tetragonal Cs2ZnNiO4 in I-4; r²SCAN+U; V/N 18.0 A^3/atom
orthorhombic GaSeBr in Pnma; r²SCAN+rVV10; mass density 4.64 g/cm^3; decomposition energy ΔEd (compound minus competing phases) -39 meV atom⁻¹; cohesive energy 3.24 eV per atom; vs observed: GaSeBr (phase not stated): density 3.96 g/cm³
monoclinic Sr2FeSbO6 in C2/m; HSE06; V/N 12.4 A^3/atom
TaNiP in P-62m; PBE; mass density 11.42 g/cm^3; cohesive energy 6.17 eV per atom; Fermi-level density of states 0.48 per eV per atom
tetragonal TlInSe2 in I4/mcm; DD-RSH-CAM with spin-orbit coupling; computed DD-RSH-CAM Eg(min. direct) − Eg(fundamental) 0.00 eV
rhombohedral KIrF6 in R-3; r2SCAN; mass density 4.91 g/cm^3; decomposition energy ΔEd (compound minus competing phases) -60 meV atom⁻¹; cohesive energy 3.80 eV per atom
HfTeSe in P3m1; r2SCAN; heat of formation -1.27 eV per atom
cubic ZrOSe in P2_13; r2SCAN; net magnetic moment μ 0.00 μB/atom
orthorhombic ThCoSi in Immm; PBE; computed energy gap 0.00 eV
tetragonal ordered ZnTe0.8S0.2 in I-4m2; PBEsol; computed Eg^dir 1.09 eV
CoCr5O9 in P-3; r²SCAN+U (remark: the magnetic order is undecided); max. atomic moment 2.41 μ_B; magnetisation μ0M 0.00 T; energetic preference for ferromagnetism over the lowest-lying alternative ordering -31 meV per magnetic atom
K2PdO2 in Immm; HSE06; computed Eg^dir 3.57 eV; mass density 4.43 g/cm^3; decomposition energy ΔEd (compound minus competing phases) -80 meV atom⁻¹; vs observed: density 4.436 g/cm³ (X-ray density, X-ray diffraction)
tetragonal LuYO2I2 in P4mm; rev-vdW-DF2; computed Eg^dir 3.42 eV
baddeleyite (ZrO2); PBE; B0 187 GPa; vs observed: bulk modulus 210 GPa (ZrO2 type, 7-coordinated)
tetragonal VGa3 in I4/mmm; PBE; heat of formation -0.16 eV per atom
orthorhombic BaLaDyMgS5 in Cmc2_1; PBE; mass density 4.66 g/cm^3
K2SnBr6 in Pc; r²SCAN+rVV10; heat of formation -1.28 eV per atom; vs observed: K2SnBr6 (phase not stated): formation enthalpy -1218 kJ/mol (298 K)
orthorhombic CsEuI3 in Pnma; PBE; computed energy gap 1.25 eV
cubic SrZrO3 in Pm-3m; HSE06; computed energy gap 4.87 eV
double perovskite NaBa2ReO6; PBE; computed Eg^dir 2.06 eV
orthorhombic CsNiClF2 in Ama2; r²SCAN+U+rVV10; heat of formation -2.24 eV per atom
orthorhombic CeTa2B6 in Immm; PBE; mass density 9.41 g/cm^3; cohesive energy 7.05 eV per atom; Fermi-level density of states 0.64 per eV per atom
orthorhombic CsLaCdTe3 in Cmcm; r2SCAN; mass density 5.18 g/cm^3; decomposition energy ΔEd (compound minus competing phases) -21 meV atom⁻¹; cohesive energy 3.47 eV per atom; vs observed: density 5.404 g/cm³ (orthorhombic, calculated from X-ray cell)
monoclinic Co2Sc3F15 in Pm; r²SCAN+U; mass density 2.81 g/cm^3; decomposition energy ΔEd (compound minus competing phases) 26 meV atom⁻¹